Task: estimate the TM result for monoclinic Sn5Se6(010) in C2/m, #12 (18.4 Å thick film).
Answer: density of states N(E) averaged over approximately EF ± 0.2 eV 0.235 states/eV per atom

Task: estimate the GGA-PBEsol result for neutral V_Sc (15-fold site) in hexagonal Sc5Sn3 in P6_3/mcm, #193 (32-site supercell).
Answer: density of states N(E) averaged over approximately EF ± 0.4 eV 0.859 states/eV per atom

Q: What does HSE06 hybrid DFT give for the (100) surface of SrAg2GaS4 in I-42m (10.1 Å film)?
A: The computed bandgap is 0.00 eV.

Q: What does GGA-PBEsol give for hexagonal VSn2(0001) in P6_422, #181 (9.7 Å thick film) (remark: doubtful)?
A: The average nearest-neighbor distance is 2.790 Å, the slab thickness d between the centres of the outermost atoms is 7.644 Å and the separation of the closest pair of atoms is 2.713 Å.

Task: estimate the r2SCAN meta-GGA result for the (10-10) surface of Sr2Ag3In6 in P-62m (14.6 Å film).
Answer: surface energy γ 0.71 J/m2

Q: What does PET-OMat-S+D3(BJ) (machine-learned potential) give for a sheet of HgBr2 in P-3m1 (3 layers)?
A: The energy of cleavage is 0.21 J/m2.

Q: What does HSE06 hybrid DFT give for orthorhombic Hg2ZnS3(010) in Cmc2_1, #36 (7.0 Å thick film)?
A: The average nearest-neighbor distance is 2.360 Å, the slab thickness d between the centres of the outermost atoms is 5.431 Å and the separation of the closest pair of atoms is 2.251 Å.

Task: estimate the r2SCAN meta-GGA result for Rh_Zn in rhombohedral InGaZnO4 in R3m, #160 (on 1 of 7 sublattice sites).
Answer: substitution energy E_sub 4.22 eV

Task: estimate the r2SCAN meta-GGA result for monoclinic Al5P2As3(100) in C2, #5 (4.4 Å thick film).
Answer: surface energy γ 1.64 J/m2

Q: What does HSE06 hybrid DFT give for tetragonal BaMnFeAs2(100) in I-4m2, #119 (7.9 Å thick film) (remark: doubtful)?
A: The total magnetic moment per atom is 1.60 Bohr magnetons per atom.

Q: What does HSE06 hybrid DFT give for neutral H_i in orthorhombic HfSnGe2O8 in Imm2, #44 (36-site supercell)?
A: The computed max. energy gap near EF is 3.198 eV and the computed gap between the highest occupied and lowest unoccupied levels is 0.000 eV.

Q: What does r2SCAN meta-GGA give for tetragonal Lu2BiO2(101) in I4/mmm, #139 (3.6 Å thick film)?
A: The work function φ is 3.71 eV.

Q: What does GGA-PBEsol give for tetragonal Sc2GeTe4 in I-4m2, #119?
A: The cell volume per atom is 27.8 Å3/atom.

Task: estimate the GGA-PBEsol result for trigonal Sc2MnRh3 in P-3m1, #164.
Answer: cell volume per atom 15.2 Å3/atom

Q: What does SevenNet-0 (machine-learned potential) give for orthorhombic TaW3Mo4Ru4Pt4 in Immm, #71?
A: The Voigt–Reuss–Hill shear modulus is 50.09 GPa, the Young's modulus E in the Hill approximation is 142.1 GPa, the highest Γ-point phonon frequency of the simulation cell is 189.3 cm⁻¹, the energy of mixing ΔE_mix (reference states: WMoRuPt and TaMoRuPt, both in space group Pmmm) is 0.286 meV/atom, the VRH Poisson's ratio is 0.418 and the longitudinal sound velocity vl (polycrystalline) is 4.802 km/s.

Q: What does r²SCAN+D3(BJ) give for neutral V_S (site 3 of 3) in orthorhombic WMoS3Se in Imm2, #44 (24-site supercell)?
A: The average outward breathing displacement of the defect's nearest neighbours is -0.022 Å and the displacement d_max of the most displaced host atom is 0.055 Å.